DFT results

MACE-MPA-0 (machine-learned potential) run on La₄Zn₃Bi₈ (Fmm2), neutral interstitial O atom, 30-atom cell, μi = μi(pure element) finished: ΔEf = -2.97 eV
HSE06 run on ScHf₃Zn₈ (P3m1), neutral Sc antisite on the Hf site (next to 3 Hf, 1 Sc and 12 Zn), 36-atom cell, μi = μi(pure element) (remark: doubtful: it includes the strain energy of another functional's geometry) finished: ΔEf = -0.40 eV
r2SCAN+SOC run on Cu2SiTe3 (Cm), neutral Si-on-Te antisite (next to 2 Cu and 2 Si), 30-atom cell, from the pure elements (remark: doubtful: it includes the strain energy of another functional's geometry) finished: ΔEf = 1.06 eV
r²SCAN run on GeBiSbTe₄ (P2), neutral interstitial Te, 28-atom cell, μi = μi(pure element) finished: ΔEf = 1.04 eV
SevenNet-0 (machine-learned potential) run on Sc₆NbO₁₂ (R-3), neutral O monovacancy (3-fold site), 38-atom cell, μi = μi(pure element) finished: ΔEf = -0.07 eV
HSE06 run on In₆N₂PAs₃ (P1), neutral P antisite on the N site (site 2 of 2), 24-atom cell, μi = μi(pure element) (remark: doubtful: it includes the strain energy of another functional's geometry) finished: ΔEf = -1.55 eV
MACE-MPA-0 (machine-learned potential) run on K2Zn3O4 (C2/c), neutral O vacancy (site 1 of 2), 36-atom cell, from the pure elements finished: ΔEf = 4.09 eV
r²SCAN run on HfTi₅Ga₆ (Immm), neutral Ti monovacancy (site 1 of 3), 36-atom cell, μi = μi(pure element) finished: ΔEf = 1.83 eV
r²SCAN run on LiCl (F-43m), neutral Li monovacancy, chlorine-rich, 54 atoms/cell finished: ΔEf = 1.42 eV
r2SCAN+D3(BJ)-ATM run on In₉Sn₂Bi (P4/mmm), neutral interstitial C atom, 24-atom cell, μi = μi(pure element) (remark: doubtful: the cells may differ in a second way, such as a distortion that only some of them made, so their differences needn't come from the stated change) finished: ΔEf = 2.67 eV
SevenNet-0 (machine-learned potential) run on NaSnGaF₆ (P312), neutral interstitial F, 27-atom cell, μi = μi(pure element) finished: ΔEf = -1.45 eV
PET-OMat-S (machine-learned potential) run on Ba2Pd6SiAs (R-3m), neutral Si-on-Pd antisite, 30-atom cell, from the pure elements finished: ΔEf = 0.94 eV
PET-OMAD-S (machine-learned potential) run on Pd₁₃Cu₃ (Amm2), neutral Pd antisite on the Cu site (next to 2 Cu and 10 Pd), palladium-rich, 32 atoms/cell finished: ΔEf = 0.05 eV
r²SCAN run on SrPd2Bi2 (P-1), neutral Pd vacancy (9-fold site), 30-atom cell, from the pure elements finished: ΔEf = 0.82 eV
BEEF-vdW run on CaMnOS (Cmc21), neutral H interstitial, 32-atom cell, from the pure elements (remark: not the ground state; doubtful: it includes the strain energy of another functional's geometry) finished: ΔEf = 0.58 eV
LDA run on ordered ZrSe₁.₅Te₀.₅, neutral Zr monovacancy (next to 5 Se and 1 Te) in a sheet, 24-atom cell, μi = μi(pure element) (remark: doubtful: it includes the strain energy of another functional's geometry) finished: ΔEf = 5.54 eV
optB88-vdW run on ordered Ge₀.₅Si₆.₅C (Cm), neutral Si monovacancy (site 8 of 10), 32-atom cell, μi = μi(pure element) (remark: doubtful: it includes the strain energy of another functional's geometry) finished: ΔEf = 1.61 eV
HSE06 run on Ti3TaPt2Al6 (Imm2), neutral Ti vacancy (next to 10 Al and 2 Ti), 24-atom cell, from the pure elements (remark: doubtful: it includes the strain energy of another functional's geometry) finished: ΔEf = 2.64 eV
PBEsol run on ordered SnGe₀.₅Si₁.₅N₄ (R3m), neutral Si monovacancy, 28-atom cell, μi = μi(pure element) (remark: doubtful) finished: ΔEf = 9.46 eV
HSE06 run on CuPt-type PdAg, neutral Ag antisite on the Pd site, palladium-rich, 32 atoms/cell (remark: doubtful: it includes the strain energy of another functional's geometry) finished: ΔEf = 0.24 eV
HSE06 run on Ba₆Pt₂Au (P-31m), neutral Au antisite on the Pt site, 27-atom cell, μi = μi(pure element) (remark: doubtful: it includes the strain energy of another functional's geometry) finished: ΔEf = 0.76 eV
r²SCAN run on RbSbS₂ (P-1), neutral Rb monovacancy (site 1 of 2), 32-atom cell, μi = μi(pure element) finished: ΔEf = 3.67 eV
LDA run on ordered Hf₀.₅Zr₀.₅S₀.₇₅Se₁.₂₅ (P1), neutral Zr antisite on the Hf site (next to 6 Se), 24-atom cell, μi = μi(pure element) (remark: doubtful: it includes the strain energy of another functional's geometry) finished: ΔEf = -0.09 eV
HSE06 run on NbVGe₂Sb₂ (P4mm), neutral vanadium antisite on the Nb site, 24-atom cell, μi = μi(pure element) (remark: doubtful: it includes the strain energy of another functional's geometry) finished: ΔEf = 0.83 eV
MACE-MPA-0 (machine-learned potential) run on LaHf₂Ir₂ (I4/mmm), neutral interstitial La, 25-atom cell, μi = μi(pure element) finished: ΔEf = 2.62 eV
PET-OMat-S (machine-learned potential) run on MgPrNi₄ (F-43m), neutral Ni antisite on the Mg site, 24-atom cell, μi = μi(pure element) finished: ΔEf = 1.18 eV
HSE06 run on ZrTi₄N₂ (R-3m), neutral Zr antisite on the Ti site (site 1 of 2), 28-atom cell, μi = μi(pure element) (remark: doubtful: it includes the strain energy of another functional's geometry) finished: ΔEf = 0.22 eV
HSE06 run on VCrPd₁₄ (P4/mmm), neutral Pd monovacancy (site 5 of 5), 32-atom cell, μi = μi(pure element) (remark: doubtful: it includes the strain energy of another functional's geometry) finished: ΔEf = 1.06 eV
rVV10 run on ordered Hf₀.₆Zr₀.₄S₁.₈Se₀.₂ (P3m1), neutral Zr monovacancy (site 1 of 2), 45-atom cell, μi = μi(pure element) finished: ΔEf = 7.04 eV
PBEsol run on Ag₁₂Zn₃Ga (P4/mmm), neutral interstitial C atom, 32-atom cell, μi = μi(pure element) finished: ΔEf = 3.30 eV
r2SCAN+SOC run on RhCu7 (Fm-3m), neutral Cu-on-Rh antisite, 32-atom cell, Rh-rich finished: ΔEf = -0.05 eV
r2SCAN+D3(BJ)-ATM+SOC run on Y₈Ru (P-62m), neutral interstitial B atom, yttrium-rich, 27 atoms/cell (remark: doubtful: it includes the strain energy of another functional's geometry) finished: ΔEf = 0.16 eV